* Fr$_2$InCmCl$_6$ (Fm-3m), compare: mixture: RPBE against the same mixture relaxed again RPBE energy relative to the mixture of competing phases -45 meV atom⁻¹
* RhV$_4$ (Cmcm), NM calculation: r²SCAN calculated energy band gap 0.00 eV
* BaGeO$_2$ (R-3m): r²SCAN calculated smallest valence-to-conduction band separation at the same k-point 2.09 eV
* NiO$_6$SiW (P1): r2SCAN+U E$_{form}$ -2.29 eV/atom
* Co$_3$In$_3$P$_4$ (Cmc2$_1$), NM calculation: r2SCAN+rVV10 calculated density 6.58 g/cc, cohesive energy per atom 3.93 eV/atom, density of states at the Fermi level 0.489 per eV per atom
* LiTlBr4 (I-4), (100) surface: r2SCAN+rVV10 γ$_{surf}$ 0.19 J/m2
* Nb$_2$Ni$_3$P$_4$ (R-3m): r2SCAN+rVV10 calculated energy band gap 0.00 eV
* Lu2Pd3S6 (Im-3m): HSE06 calculated energy band gap 2.54 eV
* MgBe3SiB3P3O18 (P-6c2): HSE06 E$_{form}$ -2.56 eV/atom
* Fe$_5$N (C222$_1$): r²SCAN maximum on-site magnetic moment 2.65 Bohr magnetons, magnetization 2.35 T, absolute value of the spin polarization at E$_F$ 22 %, energy by which FM order is favored over the best competing order 101 meV per magnetic atom
* LaPtSb (F-43m), type: ZrBeSi: the RPA on a second structure type (on r2SCAN's orbitals) random phase approximation (RPA) energy difference, ZrBeSi prototype minus this structure -34 meV atom⁻¹
* AlNa$_3$O$_{12}$Os$_2$Si$_2$ (I4$_1$/acd): r²SCAN calculated density 5.46 g/cc, cohesive energy per atom 5.49 eV/atom
* Ba$_4$LiMnO$_{12}$TeW (P3m1): r2SCAN+U volume 13.8 Å³ per atom
* AlBiMnSc$_2$ (P4/nmm): r2SCAN+rVV10 volume 22.1 Å³ per atom
* Ag$_2$O$_6$SnTi (Pn-3): r2SCAN+rVV10 calculated density 7.00 g/cc, formation energy ΔE$_{cp}$ relative to the most competing phases 49 meV atom⁻¹, cohesive energy per atom 4.81 eV/atom
* MoF4 (C2/c): r2SCAN+U+rVV10 modulus of elasticity in shear 19 GPa, Young's modulus 46 GPa
* CoO (Pm-3n): r2SCAN+U E$_{form}$ -1.13 eV/atom [observed: CoO (Fm-3m): formation enthalpy -237.9 kJ/mol]
* BiCdLi (P6$_3$mc): r2SCAN+D4 E$_{form}$ -0.29 eV/atom
* Mo$_4$N$_5$Y (P4/mmm): r²SCAN magnetic moment 0.00 μB per atom
* B$_{22}$Ir$_2$Os$_3$V$_9$ (P-6m2): r²SCAN calculated density 8.81 g/cc, formation energy ΔE$_{cp}$ relative to the most competing phases 39 meV atom⁻¹, cohesive energy per atom 6.63 eV/atom, density of states at the Fermi level 0.38 per eV per atom
* B$_4$FeLa$_2$Rh$_4$ (Fmmm): PBEsol magnetic moment 0.00 μB per atom
* Ge$_3$Nb$_4$ (P2/m): r²SCAN magnetic moment 0.00 μB per atom
* CuO$_3$Zn$_2$ (P6$_3$/mmc): r²SCAN (remark: the magnetic order is undecided) magnetic moment 0.17 μB per atom
* Ba$_3$GaN$_4$Ti (P2$_1$/c): r²SCAN calculated density 5.37 g/cc, formation energy ΔE$_{cp}$ relative to the most competing phases 96 meV atom⁻¹, cohesive energy per atom 4.62 eV/atom